Simulation summary

We ran DFT (r2SCAN) on pyrochlore In2Ge2O7 and found that its electron Frohlich coupling is 1.33, its electron polaron binding is 84 meV, its electron polaron mass is 0.29 m_e, its hole Frohlich coupling is 5.46, its hole polaron binding is 369 meV and its mean longitudinal polar phonon is 62 meV.